First-principles data

tetragonal Al2Co2FePtTi2 (P-4m2) / WC / density of states within about 0.2 eV of the Fermi energy: 0.496 states/eV per atom / spin polarization around the Fermi energy: 34.53 % / maximum local spin moment: 0.832 Bohr magnetons
rhombohedral Cr2Ta5 (R-3m), +1.5% biaxial strain in the (0001) plane, other dimensions held / optB86b-vdW / density of states within about 0.2 eV of the Fermi energy: 1.090 states/eV per atom
cubic CZr4 (Pm-3m) / LDA (VWN) / density of states within about 0.2 eV of the Fermi energy: 1.207 states/eV per atom
tetragonal CaLaSSe (P4mm) / PBEsol / density of states within about 0.2 eV of the Fermi energy: 0.321 states/eV per atom / VRH shear modulus G: 39.02 GPa / polycrystalline Young's modulus (Hill): 98.69 GPa / elastic stiffness constant C11: 118.3 GPa / elastic stiffness constant C12: 72.44 GPa / elastic stiffness constant C13: 19.97 GPa
hexagonal AlAu2Zr (P63/mmc), -2.4% biaxial strain in the (0001) plane / LAK / density of states within about 0.2 eV of the Fermi energy: 0.512 states/eV per atom
cubic CuPt4U (F-43m) / WC (remark: doubtful: the cells may be in different spin or electronic states, so their differences needn't come from the stated change) / density of states within about 0.2 eV of the Fermi energy: 1.097 states/eV per atom
cubic vanadium(IV) oxide (Fm-3m) / r2SCAN+SOC / density of states within about 0.2 eV of the Fermi energy: 0.636 states/eV per atom / maximum local spin moment: 1.176 Bohr magnetons / maximum magnitude of the site-projected orbital moment: 0.021 Bohr magnetons
tetragonal Ni5Sc4Zr (P4/mmm) / PBEsol / density of states within about 0.2 eV of the Fermi energy: 0.808 states/eV per atom